DFT results

r2SCAN+rVV10 gives InNbF8 (space group P21/c) a calculated smallest direct gap of 5.37 eV.
DFT (r2SCAN) gives Sc10Mg2Co7B16 (space group P6/mmm) a bulk modulus of 157 GPa.